Calculated properties

| Crystal | Space group | System | Functional | Remark | Electron effective mass [m_e] | measured |
|---|---|---|---|---|---|---|
| hcp Ar | No. 194 | under 1 GPa pressure | r2SCAN+D3(BJ) | - | 0.52 | Ar (solid, Fm-3m) at ambient pressure: electron mass = 0.5 m_e (from Wannier series of Xe impurity, impurity exciton spectra) |
| HgMg2Zn2SeTe4 | Cm | - | PBEsol | doubtful: the gap is so narrow that the bands may be inverted | 0.06 | - |
| LiSc₂BiO₆ | No. 146 | under biaxial strain of -2.25% in the (0001) plane | r2SCAN+rVV10+SOC | - | 0.76 | - |
| SbGa3Se4Te2 | Cm | +1.6% uniaxial strain along [100] | PBEsol | - | 0.46 | - |
| PbSnS2 | Amm2 | -0.5% biaxial strain in the (001) plane | rVV10 | - | 0.24 | - |
| CSe2 | Pa-3 | at 1.5 GPa | vdW-DF2 | - | 1.76 | - |
| ordered Sn₀.₂₅Ge₀.₂₅Si₀.₅O₂ | No. 6 | constrained to the TiGeSi₂O₈ lattice | r2SCAN | - | 0.41 | - |
| Be₂Zn₅S₇ | No. 160 | +3% (0001) biaxial strain, out-of-plane dimension fixed | HSE06 | - | 0.25 | - |
| ordered Ba₀.₅Ca₀.₅ZrO₃ | No. 38 | - | SCAN | - | 0.74 | - |
| C₂H₆Cd | No. 14 | - | r2SCAN | - | 0.76 | - |
| ZnTa₂O₆ | No. 136 | - | BEEF-vdW | doubtful | 1.38 | - |
| ordered W₀.₇₅Mo₀.₂₅S₂ | No. 44 | under biaxial strain of -2% in the (010) plane | GFN1-xTB (tight binding) | doubtful: it relaxed to a cell whose proportions differ from the given one's by over 8% | 1.10 | - |